Simulation summary

cubic scandium oxide (Ia3̄, cubic), Zr on the Sc site adjacent to N on the O site by HSE → binding energy (positive if they attract) (N_O(+2) + Zr_Sc(+1) → N_O–Zr_Sc(+3)) -0.66 eV, binding energy (positive if they attract) (N_O(+1) + Zr_Sc(+1) → N_O–Zr_Sc(+2)) -0.21 eV, binding energy (positive if they attract) (N_O(0) + Zr_Sc(+1) → N_O–Zr_Sc(+1)) 0.09 eV, binding energy (positive if they attract) (N_O(-1) + Zr_Sc(+1) → N_O–Zr_Sc(0)) 0.63 eV, binding energy (positive if they attract) (N_O(-1) + Zr_Sc(-1) → N_O–Zr_Sc(-2)) 0.11 eV
Bi₃SbO₇ (P1̄, triclinic), O vacancy, Wyck. 2i, x/a = 0.47, y/b = 0.38, z/c = 0.18 by r2SCAN with HSE06 band edges (remark: further charges may be stable) → emission width at 300 K (hole capture at charge 0) 0.47 eV
feldspar-type SrGa₂Si₂O₈, self-trapped hole by r²SCAN → trapping energy 1.06 eV, level above valence band 2.83 eV, distortion energy 1.77 eV
Rb3Cu2Cl7 (Ccce), (110) surface, ending in Cl (out of RbCl2) over RbCl (out of RbCl2) and Cl by r2SCAN+rVV10 → moment within spheres of topmost atoms (Cu) 0.51 μB
double perovskite Ba₂YBiO₆, (110) facet, top layer a half layer of O, then a half layer of O and Ba₂YBiO₂ by r²SCAN → outer atoms move out from slab middle (O) -0.57 Å
GaSe₂ (P1, triclinic) by r2SCAN+rVV10 → calculated least direct gap 1.57 eV
ordered In₀.₅Al₀.₅N (Pmc2₁, orthorhombic), (010) facet, top layer InN, then Al, from the bulk band edges by r²SCAN → ionization energy 5.49 eV
AuSn (Pnma), (100) surface, ending in Sn over Au by r²SCAN → tensile surface stress averaged over directions 0.7 N/m
Tb₁₆B₄Br₂₃ (C2/m, monoclinic), (111̄) facet, top layer Br (out of 3 Br), then Br, Tb, 2 Br (out of 3 Br) and Tb by r2SCAN+rVV10 → work function 3.45 eV
V₂O₅ (vanadium pentoxide) (C2/m, monoclinic), (311) facet, top layer a half layer of O, then V, a half layer of O and O, from the bulk band edges by HSE → ionization energy 9.32 eV
Sr₂PO₃N (Pnma, orthorhombic), F on the O site, growth environment most conducive to this defect, lattice site 4c (0.5, 0.25, 0.57) by r2SCAN with HSE06 band edges → formation energy with Fermi level in mid gap 1.83 eV
ordered Ba₂Ge₀.₅Si₀.₅S₄ (Pmc2₁, orthorhombic), (110) facet, top layer 2 Ba, then S by r2SCAN+rVV10 → surface energy 0.57 J/m2